First-principles data

Mg2NiCu3 (R-3m); PET-OMat-S (machine-learned potential); elastic constant C44: 40.17 GPa; Poisson's ratio from the Hill-averaged bulk and shear moduli: 0.305; aggregate compressional wave velocity V_P: 5.216 km s⁻¹; v_t (polycrystal): 2.761 km s⁻¹; θ_D from elastic constants: 380.9 K
hexagonal Zr4GaC2S (P-6m2, hexagonal); SevenNet-0 (machine-learned potential); elastic constant C44: 54.32 GPa; Poisson's ratio from the Hill-averaged bulk and shear moduli: 0.324; aggregate compressional wave velocity V_P: 5.756 km s⁻¹; v_t (polycrystal): 2.935 km s⁻¹; θ_D from elastic constants: 384.2 K
hexagonal Hf4CuGeC2 (P-6m2, hexagonal); DFT-PBEsol; elastic constant C44: 13.94 GPa; Poisson's ratio from the Hill-averaged bulk and shear moduli: 0.373
tetragonal MgAg2HfTe4 (I-42m, tetragonal); PET-MAD-S 1.6 (machine-learned potential); elastic constant C44: 9.33 GPa; highest zone-center phonon frequency of the computed cell: 233.1 cm⁻¹; Poisson's ratio from the Hill-averaged bulk and shear moduli: 0.426; aggregate compressional wave velocity V_P: 2.968 km s⁻¹; v_t (polycrystal): 1.068 km s⁻¹; θ_D from elastic constants: 112.2 K